amorphous In-Ga-Zn oxide (In:Ga:Zn = 1:3:6), Zn atom (neighbours O at 1.93, 1.98 and 2.00 Å; H at 1.62 Å; nearest metal Zn at 2.72 Å; 1.62 Å from the defect) at an O vacancy holding one H (charge -1; as H on metal; the missing O was bonded to 1 Ga and 3 Zn; nearest metals Zn at 1.9 Å, Zn at 2.0 Å, Ga at 2.1 Å, Zn at 2.7 Å and Ga at 2.8 Å) / LAK on r²SCAN geometries (remark: such values missed their lab check; a learned potential made the glass; metals trap two of the electrons, and in HSE06 such forms are almost never as stable as charge +1; the sign means little, as η is near 1) / quadrupole coupling C_Q of ⁶⁷Zn -17.2 MHz / field-gradient asymmetry η 0.94
amorphous indium-zinc oxide (1:3 In:Zn), Zn atom (bonded to 4 O; 3.27 Å from the defect) at interstitial H (charge +1; as a hydroxyl; nearest metals Zn at 2.3 Å, Zn at 2.4 Å, In at 2.6 Å, In at 2.8 Å and In at 2.9 Å) / LAK on r²SCAN geometries (remark: such values missed their lab check; a learned potential made the glass) / quadrupole coupling C_Q of ⁶⁷Zn 13.4 MHz
amorphous indium-zinc oxide (1:1 In:Zn), Zn atom (bonded to 4 O; 3.62 Å from the defect) at an O vacancy (charge 0; the missing O was bonded to 1 In and 2 Zn; nearest metals Zn at 1.7 Å, In at 1.8 Å, Zn at 2.3 Å, Zn at 3.4 Å and Zn at 3.5 Å) / LAK on r²SCAN geometries (remark: such values missed their lab check; a learned potential made the glass; the structure isn't a minimum in HSE06) / quadrupole coupling C_Q of ⁶⁷Zn -26.8 MHz
amorphous gallium-zinc oxide (2:1 Ga:Zn), Zn atom (bonded to 4 O; to 3 O without the defect; 2.91 Å from the defect) at an O vacancy holding two H (charge 0; as two H on metals; the missing O was bonded to 2 Ga and 1 Zn; nearest metals Ga at 2.0 Å, Zn at 2.0 Å, Ga at 2.3 Å, Ga at 3.2 Å and Ga at 3.2 Å) / HSE06 on r²SCAN geometries (remark: such values missed their lab check; a learned potential made the glass) / quadrupole coupling C_Q of ⁶⁷Zn -9.3 MHz
amorphous In-Zn oxide (In:Zn = 1:2), Zn atom (with a share of the trapped electrons; neighbours O at 1.92, 1.98 and 2.10 Å; nearest metal Zn at 2.39 Å; 1.83 Å from the defect) at an O vacancy (charge 0; the missing O was bonded to 1 In and 3 Zn; nearest metals Zn at 1.7 Å, Zn at 1.8 Å, In at 2.2 Å, Zn at 2.7 Å and In at 3.0 Å) / HSE06 on r²SCAN geometries (remark: such values missed their lab check; a learned potential made the glass; it may ionize in a larger cell; includes a lasting rearrangement of the glass) / quadrupole coupling C_Q of ⁶⁷Zn 21.5 MHz / field-gradient asymmetry η 0.61
amorphous Ga-Zn oxide (Ga:Zn = 1:2), Zn atom (bonded to 5 O; 3.80 Å from the defect) at interstitial H (charge -1; as H on metal; nearest metals Zn at 1.6 Å, Zn at 2.0 Å, Zn at 2.4 Å, Ga at 2.5 Å and Ga at 2.9 Å) / r²SCAN (remark: such values missed their lab check; a learned potential made the glass; usually not the lowest form at this charge; includes a lasting rearrangement of the glass) / quadrupole coupling C_Q of ⁶⁷Zn -9.1 MHz / field-gradient asymmetry η 0.33
a-InGaZnO (In:Ga:Zn = 2:1:3), Zn atom (bonded to 4 O; to 3 O without the defect; 3.81 Å from the defect) at interstitial H (charge -1; as a hydroxyl; nearest metals Ga at 2.3 Å, Zn at 2.6 Å, Ga at 2.6 Å, In at 2.8 Å and In at 2.8 Å) / r²SCAN (remark: such values missed their lab check; a learned potential made the glass; metals trap two of the electrons, and in HSE06 such forms are almost never as stable as charge +1; includes a lasting rearrangement of the glass) / quadrupole coupling C_Q of ⁶⁷Zn 25.3 MHz / field-gradient asymmetry η 0.17
amorphous indium-zinc oxide (1:5 In:Zn), Zn atom (neighbours O at 1.98, 2.02, 2.04 and 2.25 Å; H at 1.85 Å; nearest metal In at 3.09 Å; 1.85 Å from the defect) at an O vacancy holding one H (charge -1; as H on metal; the missing O was bonded to 2 In and 1 Zn; nearest metals In at 1.7 Å, Zn at 1.8 Å, In at 2.6 Å, Zn at 2.8 Å and In at 3.0 Å) / r²SCAN (remark: such values missed their lab check; a learned potential made the glass; it may ionize in a larger cell; metals trap two of the electrons, and in HSE06 such forms are almost never as stable as charge +1) / quadrupole coupling C_Q of ⁶⁷Zn 9.8 MHz / field-gradient asymmetry η 0.16
amorphous gallium-zinc oxide (1:1 Ga:Zn), Zn atom (bonded to 4 O; 2.28 Å from the defect) at interstitial H (charge -1; as a hydroxyl; nearest metals Zn at 2.3 Å, Zn at 2.5 Å, Zn at 2.6 Å, Zn at 2.6 Å and Ga at 2.8 Å) / r²SCAN (remark: such values missed their lab check; a learned potential made the glass; metals trap two of the electrons) / quadrupole coupling C_Q of ⁶⁷Zn -18.0 MHz / field-gradient asymmetry η 0.83
a-InGaZnO (In:Ga:Zn = 2:1:2), Zn atom (bonded to 4 O; 3.27 Å from the defect) at an O vacancy holding two H (charge 0; as two H on metals; the missing O was bonded to 1 In, 1 Ga and 1 Zn; nearest metals Ga at 1.7 Å, Zn at 2.1 Å, In at 2.2 Å, Zn at 3.4 Å and Ga at 3.5 Å) / LAK on r²SCAN geometries (remark: such values missed their lab check; a learned potential made the glass) / quadrupole coupling C_Q of ⁶⁷Zn -20.4 MHz
amorphous gallium-zinc oxide (1:5 Ga:Zn), Zn atom (bonded to 4 O; 3.07 Å from the defect) at an O vacancy holding one H (charge -1; as H on metal; the missing O was bonded to 4 Zn; nearest metals Zn at 1.6 Å, Zn at 1.8 Å, Zn at 2.1 Å, Zn at 2.3 Å and Zn at 3.1 Å) / r²SCAN (remark: such values missed their lab check; a learned potential made the glass; it may ionize in a larger cell; metals trap two of the electrons, and in HSE06 such forms are almost never as stable as charge +1) / quadrupole coupling C_Q of ⁶⁷Zn 29.2 MHz / field-gradient asymmetry η 0.50
a-InGaZnO (In:Ga:Zn = 5:1:3), Zn atom (bonded to 5 O; 3.78 Å from the defect) at two interstitial H from a split H2 (charge 0; as one H on metal and a hydroxyl; the metals nearest to either H are Zn at 1.7 Å, Zn at 2.0 Å, In at 2.5 Å, In at 2.6 Å and In at 2.6 Å) / r²SCAN (remark: such values missed their lab check; a learned potential made the glass) / quadrupole coupling C_Q of ⁶⁷Zn 10.2 MHz / field-gradient asymmetry η 0.53
a-InGaZnO (In:Ga:Zn = 1:1:4), Zn atom (bonded to 4 O; 3.64 Å from the defect) (the higher in coupling of 2 such) at interstitial H (charge -1; as a hydroxyl; nearest metals Ga at 2.4 Å, Ga at 2.6 Å, Ga at 2.6 Å, Zn at 2.7 Å and Zn at 2.8 Å) / r²SCAN (remark: such values missed their lab check; a learned potential made the glass; it may ionize in a larger cell; metals trap two of the electrons, and in HSE06 such forms are almost never as stable as charge +1; includes a lasting rearrangement of the glass; the sign means little, as η is near 1) / quadrupole coupling C_Q of ⁶⁷Zn 27.1 MHz / field-gradient asymmetry η 0.92
low-density amorphous InGaZnO4 (5.53 g/cm³), Zn atom (bonded to 5 O; 2.46 Å from the defect) at two interstitial H from a split H2 (charge 0; as one H on metal and a hydroxyl; the metals nearest to either H are Zn at 1.6 Å, Ga at 2.4 Å, Zn at 2.5 Å, Ga at 2.6 Å and Zn at 2.7 Å) / r²SCAN (remark: such values missed their lab check; a learned potential made the glass) / quadrupole coupling C_Q of ⁶⁷Zn -16.1 MHz / field-gradient asymmetry η 0.67
a-InGaZnO (In:Ga:Zn = 3:2:1), Zn atom (neighbours O at 1.98, 1.99, 2.01 and 2.01 Å; nearest metal Ga at 3.29 Å; 2.78 Å from the defect) at interstitial H (charge +1; as a hydroxyl; nearest metals Ga at 2.5 Å, In at 2.7 Å, Zn at 2.8 Å, Ga at 3.1 Å and In at 3.1 Å) / r²SCAN (remark: such values missed their lab check; a learned potential made the glass; includes a lasting rearrangement of the glass) / quadrupole coupling C_Q of ⁶⁷Zn -11.5 MHz / field-gradient asymmetry η 0.60
a-InGaZnO (In:Ga:Zn = 4:1:1), Zn atom (bonded to 4 O and 1 H; to 4 O without the defect; 1.96 Å from the defect) at interstitial H (charge -1; as H on metal; nearest metals In at 1.8 Å, Zn at 2.0 Å, In at 2.6 Å, Ga at 3.0 Å and Ga at 3.2 Å) / r²SCAN (remark: such values missed their lab check; a learned potential made the glass; usually not the lowest form at this charge) / quadrupole coupling C_Q of ⁶⁷Zn 21.9 MHz / field-gradient asymmetry η 0.25
amorphous In-Ga-Zn oxide (In:Ga:Zn = 4:2:3), Zn atom (bonded to 4 O; 3.85 Å from the defect) at an O vacancy (charge 0; the missing O was bonded to 1 In, 1 Ga and 1 Zn; nearest metals Ga at 1.7 Å, Zn at 1.9 Å, In at 2.4 Å, Zn at 3.0 Å and Zn at 3.5 Å) / HSE06 on r²SCAN geometries (remark: such values missed their lab check; a learned potential made the glass) / quadrupole coupling C_Q of ⁶⁷Zn 17.9 MHz
amorphous indium-zinc oxide (5:1 In:Zn), Zn atom (bonded to 4 O at 1.94 to 2.04 Å), defect-free, quenched sample 5 / LAK on r²SCAN geometries (remark: such values missed their lab check; a learned potential made the glass; the sign means little, as η is near 1) / quadrupole coupling C_Q of ⁶⁷Zn 15.3 MHz
a-InGaZnO (In:Ga:Zn = 1:1:2), Zn atom (bonded to 4 O; 3.22 Å from the defect) at an O vacancy with one H 3.1 Å away (charge -1; as H on metal; the missing O was bonded to 1 In, 1 Ga and 2 Zn; the metals nearest to the vacant site are In at 1.7 Å, In at 2.1 Å, Zn at 2.2 Å, Ga at 2.7 Å and Zn at 3.2 Å) / HSE06 on r²SCAN geometries (remark: such values missed their lab check; a learned potential made the glass; metals trap two of the electrons, and in HSE06 such forms are almost never as stable as charge +1; includes a lasting rearrangement of the glass) / quadrupole coupling C_Q of ⁶⁷Zn 14.2 MHz
amorphous In-Ga-Zn oxide (In:Ga:Zn = 1:2:1), Zn atom (bonded to 4 O; 3.27 Å from the defect) at interstitial H (charge -1; as a hydroxyl; nearest metals Zn at 2.5 Å, Ga at 2.5 Å, Ga at 2.6 Å, Zn at 2.9 Å and Ga at 3.1 Å) / HSE06 on r²SCAN geometries (remark: such values missed their lab check; a learned potential made the glass; it may ionize in a larger cell; metals trap two of the electrons, and in HSE06 such forms are almost never as stable as charge +1; includes a lasting rearrangement of the glass) / quadrupole coupling C_Q of ⁶⁷Zn 17.6 MHz
a-InGaZnO (In:Ga:Zn = 3:1:2), Zn atom (neighbours O at 1.88, 1.93, 1.99 and 2.11 Å; nearest metal Ga at 3.14 Å; 2.43 Å from the defect) at interstitial H (charge +1; as a hydroxyl; nearest metals Zn at 2.4 Å, In at 2.5 Å, Zn at 2.7 Å, In at 2.8 Å and Ga at 2.8 Å) / HSE06 on r²SCAN geometries (remark: such values missed their lab check; a learned potential made the glass) / quadrupole coupling C_Q of ⁶⁷Zn 25.3 MHz / field-gradient asymmetry η 0.48
amorphous gallium-zinc oxide (5:1 Ga:Zn), Zn atom (bonded to 4 O; 3.44 Å from the defect) at interstitial H (charge -1; as a hydroxyl; nearest metals Ga at 2.4 Å, Ga at 2.5 Å, Ga at 2.5 Å, Ga at 2.7 Å and Ga at 2.9 Å) / r²SCAN (remark: such values missed their lab check; a learned potential made the glass; metals trap two of the electrons; includes a lasting rearrangement of the glass) / quadrupole coupling C_Q of ⁶⁷Zn 17.3 MHz / field-gradient asymmetry η 0.77
amorphous In-Ga-Zn oxide (In:Ga:Zn = 5:1:6), Zn atom (bonded to 4 O; 3.67 Å from the defect) at an O vacancy holding one H (charge +1; as H on metal; the missing O was bonded to 2 In and 1 Ga; nearest metals Ga at 1.8 Å, In at 2.5 Å, In at 2.5 Å, Zn at 3.2 Å and In at 3.6 Å) / HSE06 on r²SCAN geometries (remark: such values missed their lab check; a learned potential made the glass) / quadrupole coupling C_Q of ⁶⁷Zn 19.6 MHz
amorphous indium-zinc oxide (2:1 In:Zn), Zn atom (bonded to 4 O at 1.94 to 2.04 Å), defect-free, quenched sample 4 / r²SCAN with semicore states (remark: such values missed their lab check; a learned potential made the glass) / quadrupole coupling C_Q of ⁶⁷Zn 24.0 MHz